| crystal | case | theory | remark | result |
|---|---|---|---|---|
| anatase (titanium(IV) oxide) | Fe atom occupying a Ti lattice site, charge +1, spin 3/2, about D2d symmetry, nucleus: Fe with 6 O at 1.85 to 1.86 Å, part of the defect and with the most spin | r2SCAN on HSE06 geometries | a lower, rearranged state exists | Voronoi spin population of the atom 2.542 electrons |
| CHC(C)O adsorbed on the Ir(211) surface | - | rev-vdW-DF2 | this method missed its lab check | ΔE$_{f}$ (vs. CH$_{4}$(g), H$_{2}$O(g), H$_{2}$(g)) 3.10 eV |
| the gas-phase dissociative ionization e⁻ + CBr2 → CBr + Br⁺ + 2 e⁻ | - | B2GP-PLYP-D3(BJ)//ωB97X-D3(BJ) | this method's mean absolute error is over its lab check's limit | thermodynamic energy threshold E$_{thr}$ at 0 K 14.30 eV |
| polar orthorhombic (space group No. 29) Hf$_{0.5}$Zr$_{0.5}$O$_{2}$ with Ge on 6.25% of cation sites and uncompensated V_O on 1.56% of the O sublattice | zero pressure, single Hf$_{15}$Zr$_{15}$Ge$_{2}$O$_{63}$ SQS realization, uniform (no nucleation or domain walls) switching via Pbcm with through-plane O displacement past the cations | r2SCAN+rVV10 | - | cell volume per cation at the saddle point 32.74 Å3; calculated band gap E$_{g}$ (at the transition state) 3.19 eV |